{"compound": "AlN", "space_group": "P6_3/mmc, hexagonal", "method": "BLYP", "K_0 [GPa]": 218, "measured": "AlN (wurtzite, P63mc): bulk modulus = 210 GPa (derived from measured elastic constants)"}
{"compound": "Al2GaAs3", "space_group": "P3m1, trigonal", "method": "PBEsol", "K_0 [GPa]": 72}